Computed values

Within r2SCAN, a Zn atom (bonded to 4 O; 2.35 Å from the defect) at interstitial H (charge -1; as a hydroxyl; nearest metals Ga at 2.3 Å, Zn at 2.3 Å, In at 2.6 Å, Ga at 2.8 Å and Ga at 3.0 Å) in a-In–Ga–Zn–O with cation ratio In:Ga:Zn = 1:2:1 (remark: such values missed their lab check; a learned potential made the glass; it may ionize in a larger cell; metals trap two of the electrons, and in HSE06 such forms are almost never as stable as charge +1) is found to have a quadrupole coupling C_Q of ⁶⁷Zn of -18.2 MHz and a field-gradient asymmetry η of 0.89.

A C atom (bonded to 3 F and C; C-F 1.34 to 1.35 Å, C-C 1.53 Å) of intact adsorbed hexafluoroacetylacetone (enol) on clean Ir(111) (surface coverage 0.98 nm⁻²) was studied in r2SCAN ΔSCF on r2SCAN+rVV10 geometries (remark: not checked against measurements), where its core-level C 1s binding-energy shift (relative to C bonded to 3 F and C in gaseous Hhfac, 1.32, 1.34, 1.35 and 1.54 Å from its heavy neighbours, after adding the adsorbate-free surface's work function) equals -2.27 eV, its initial-state part of the C 1s shift (relative to C bonded to 3 F and C in gaseous Hhfac, 1.32, 1.34, 1.35 and 1.54 Å from its heavy neighbours, after adding the adsorbate-free surface's work function) equals -0.12 eV and its final-state (screening) part of the C 1s shift (relative to C bonded to 3 F and C in gaseous Hhfac, 1.32, 1.34, 1.35 and 1.54 Å from its heavy neighbours, after adding the adsorbate-free surface's work function) equals -2.15 eV.

An In atom (with a share of the trapped electrons; neighbours O at 2.13, 2.15, 2.18 and 2.59 Å; nearest metal In at 2.91 Å; 4.44 Å from the defect) at interstitial H (charge -1; as a hydroxyl; nearest metals Ga at 2.4 Å, In at 2.4 Å, Zn at 2.6 Å, In at 2.8 Å and In at 3.1 Å) in a-In–Ga–Zn–O with cation ratio In:Ga:Zn = 10:1:1 was studied in r2SCAN ΔSCF (remark: not checked against measurements; a learned potential made the glass; metals trap two of the electrons, and in HSE06 such forms are almost never as stable as charge +1; includes a lasting rearrangement of the glass; without the cell's charged background, about 0.2 eV higher per unit of positive charge), where its core-level In 3d binding-energy shift (relative to its element's mean in the defect-free film) equals -0.20 eV.

oxygen vacancy in amorphous mixed In–Ga oxide, metal ratio In:Ga = 1:1 (sample #2, 180 atoms) was studied in HSE06 + transition-state theory with r2SCAN prefactors (remark: a learned potential made the glass; not checked against measurements; corrected for the glass's own relaxation), where its log10 of the defect's diffusivity in cm²/s (charge +2, at 100 °C) equals -17.6, its log10 of the defect's diffusivity in cm²/s (charge +2, at 200 °C) equals -14.2, its log10 of the defect's diffusivity in cm²/s (charge +2, at 300 °C) equals -12.0 and its log10 of the defect's diffusivity in cm²/s (charge +2, at 400 °C) equals -10.5.

Within HSE06 on r2SCAN+rVV10 geometries, a Pbcn Hf₀.₅Zr₀.₅O₂ (110) slab in vacuum (2 cation layers) (indices defined for lattice constants 5.0, 5.7, 5.2 Å, hafnium and zirconium occupying alternate planes, nothing adsorbed) (remark: not checked against measurements) is found to have an energy of the crystal that it was cut from relative to the bulk monoclinic (P21/c) phase of 84.5 meV per cation.

Within RPBE//r2SCAN+rVV10, the reaction Hf(dmae)* + Cl* + Hdmae(g) → Hf(dmae)2* + HCl(g) (dmae = 2-dimethylaminoethoxide) at a top Hf atom (originally bonded to 4 O and 3 Cl) on chlorinated (1̄11)-oriented slab of monoclinic HfO₂ with 9.2 × 10¹⁴ chlorine atoms per cm² (lateral cell area of 1.31 nm²) (remark: not checked against measurements; includes the strain of a crowded layer; may include a rearrangement of the surface) is found to have a reaction energy of the ligand's uptake of 0.46 eV.

A C atom (in C3H9Si; bonded to 3 H and Si; one of 3 alike) of the adsorbed product of the step O-H* + SiMe3(NMe2) → O-SiMe3* + HNMe2 on InGaZnO₄ (amorphous, 6.9 surface OH per nm²) (surface coverage 0.86 nm⁻²) was studied in HSE06 ΔSCF on r2SCAN+rVV10 geometries (remark: its lab check passed, but had no case like this; one small patch, and a learned potential made the glass; the surface is metastable, as it has a lower form; the product may have lower forms), where its core-level C 1s binding energy (from the vacuum level of the adsorbate-free surface, calibrated to one measured line) equals 288.87 eV.

Within r2SCAN ΔSCF, a native Si interstitial in zinc-blende SiGe (an ordered alloy, charge +2, atom: Si with 4 Si at 2.48 to 2.49 Å and 6 Ge at 2.85 Å, part of the defect) (remark: such values missed their lab check; one k-point can split like atoms by about 0.3 eV; the frozen core may make Si's shifts 10 to 20% too large) is found to have a core-level Si 2p binding-energy shift (relative to the perfect crystal) of 1.54 eV, an initial-state part of the Si 2p shift (relative to the perfect crystal) of 1.54 eV and a final-state (screening) part of the Si 2p shift (relative to the perfect crystal) of 0.00 eV.

Within RPBE on rescaled r2SCAN geometries, a freestanding (110) thin film (t = 0.4 nm) of nickel monoaluminide (space group Pm3̄m) (2-atomic-layer film with current flowing along [11̄0] at 300 K) (remark: not checked against measurements) is found to have a ballistic conductance per width (Fermi level shifted by -0.2 eV) of 7.14 G₀/nm, a ballistic conductance per width (Fermi level shifted by -0.1 eV) of 7.44 G₀/nm, a ballistic conductance per width (Fermi level shifted by +0.1 eV) of 6.96 G₀/nm and a ballistic conductance per width (Fermi level shifted by +0.2 eV) of 6.57 G₀/nm.

The reaction C5H13O2Si* + H* → C3H8 + C2H6O2Si* at a full inhibitor layer of trimethoxy(propyl)silane (bound by Si(nPr)(OMe)3 + H* → SiC5H13O2* + CH4O; 2.0 per nm²) on amorphous TiO2 with 4.1 OH per nm² (1.46 nm² cell) was studied in transition-state theory on optB88-vdW//r2SCAN+rVV10 (remark: r2SCAN+rVV10 missed its lab check on layers' densities and losses; one patch of a glass that a learned potential made; other bonds change too), where its log10 of the rate constant of desorption of the gaseous product in s⁻¹ (250 °C) equals 12.9.

the gas-phase ion-pair formation e⁻ + Ti(OtBu) → Ti⁺ + OtBu⁻ + e⁻ was studied in CCSD(T)//ωB97X-D3(BJ) (remark: not checked against measurements; a ground state's spin is unsure; spin-contaminated), where its thermochemical threshold energy at 0 K equals 9.43 eV.

Within ωB97M-V//ωB97X-D3(BJ), gaseous Fe(CO)3(PH3) (name: tricarbonyl(phosphine)iron) (remark: not checked against measurements; the double hybrid and the other functionals disagree; a ground state's spin is unsure) is found to have an adiabatic electron affinity of 1.32 eV.

A H interstitial neighboring Ga substituting for Si in α-quartz silica (total magnetic moment 0 μB for q = 0 and 1 μB for q = -1) was studied in HSE06 (remark: it has rearranged away from the named sites; one charge is never the lowest (negative U); one vibration describes it poorly; from an extrapolated curve; such values missed their lab check), where its Huang Rhys factor (charge -1, from the geometry of charge 0) equals 81.

Ta at the Σ7 symmetric tilt grain boundary of bcc Mo with boundary plane (321) and tilt axis [1̄11] (solute on the most highly compressed Mo site, 0.93 nm² of boundary per solute atom) was studied in r2SCAN (remark: this method missed its lab check), where its segregation energy from a substitutional site in bulk Mo (negative if bound) equals 0.38 eV.

Within rev-vdW-DF2, Na on Mo's site in free-standing monolayer 2H-MoS2 (remark: a lower bound, as the guest's own compounds aren't counted; not checked against measurements) is found to have a formation energy when neutral (Mo-rich, with Na from bcc Na) of 5.55 eV and a formation energy when neutral (S-rich, with Na from bcc Na) of 2.87 eV.

Within r2SCAN+rVV10, a 5-layer stack of WS2 in AbA CaC AbA BcB CaC stacking (sites lettered from the bottom, anions in capitals) is found to have a lattice constant (fixed at the lone layer's) of 3.173 Å, an electrostatic potential step (vacuum above minus below) of -110.4 mV and an out-of-plane 2D polarization (positive upward) of -0.978 pC/m.

Within CCSD(T)//ωB97X-D3(BJ), the gas-phase dissociation AlMe2(NH3) → AlMe(NH3) + CH3 (remark: not checked against measurements) is found to have a bond dissociation energy at 0 K of 2.27 eV.

Within scalar-relativistic r2SCAN, the isolated neutral Mg–Ni diatomic system (unrestricted formalism, lowest electronic state obtained) is found to have an expectation value of S² (0.15 Å apart) of 2.00, an expectation value of S² (0.2 Å apart) of 2.01, an expectation value of S² (0.25 Å apart) of 2.01, an expectation value of S² (0.3 Å apart) of 0.00, an expectation value of S² (0.35 Å apart) of 0.00 and an expectation value of S² (0.4 Å apart) of 0.00.

Within PBE0-D3(BJ)//ωB97X-D3(BJ), the gas-phase dissociative electron attachment e⁻ + LaOBr → LaBr + O⁻ (remark: not checked against measurements; a ground state's spin is unsure) is found to have a thermochemical threshold energy at 0 K of 6.15 eV.

Within DD-PBE0 on HSE06 geometries, interstitial C in 4H-SiC (space group P63mc) (4H polytype, charge +1, spin 1/2, about C1 symmetry, nucleus: C with 1 C at 1.31 Å and 2 Si at 1.82 to 1.83 Å, part of the defect and with the most spin) is found to have an isotropic ¹³C hyperfine coupling a of 25.8 MHz, an axial ¹³C hyperfine coupling b (A∥ = a + 2b) of 44.3 MHz and a net spin on the atom (in its Voronoi cell) of 0.416 electrons.

the reaction SiOH* → OH* + Si* on Si-terminated hexagonal MoSi2(10-11) was studied in harmonic transition-state theory on rev-vdW-DF2 (remark: this method missed its lab check on barriers), where its log10 of the forward rate constant in s⁻¹ (200 °C) equals 3.3, its log10 of the forward rate constant in s⁻¹ (300 °C) equals 4.9, its log10 of the forward rate constant in s⁻¹ (400 °C) equals 6.0 and its log10 of the backward rate constant in s⁻¹ (300 °C, per site at unit coverages) equals 4.5.

solid Ga2(C11H24Te2)Cl6 (C11H24Te2 has SMILES CC(C)(C)[Te]CCC[Te]C(C)(C)C) (molecular crystal in the P1̄ structure, primitive cell of 2 formula units) was studied in rev-vdW-DF2, where its mean Ga-Cl bond length equals 2.199 Å, its mean Ga-Te bond length equals 2.662 Å, its shortest intermolecular Cl-H contact equals 2.74 Å, its shortest intermolecular C-C contact equals 3.34 Å, its shortest intermolecular H-H contact equals 2.21 Å and its shortest intermolecular Ga-Cl contact equals 4.02 Å.

the reaction CO* → C* + O* on Al-terminated θ-CuAl2(001) precovered with 10.9 O per nm² (simulation cell of 1.46 nm² in the surface plane) was studied in RPBE//rev-vdW-DF2 (remark: the surface itself rearranges; the layer rearranges into a higher form than its reference, and a lower one may exist; the layer has a lower arrangement that the search missed; the saddle has no imaginary mode on a rigid slab; may include a further rebuilding of the surface; the saddle is mainly another motion than the bond's breaking), where its reverse activation barrier from the separately adsorbed products equals 3.12 eV.

Within LDA, co-substituted antipolar Pbca-ZrO₂ with Y at a cation fraction of 6.25% and F at an anion fraction of 3.12% (relaxed lattice parameters and positions (zero stress), one Zr₃₀Y₂O₆₂F₂ SQS, no configurational averaging) (remark: not checked against measurements) is found to have an energy relative to the polar Pca21 phase of -11.1 meV per formula unit.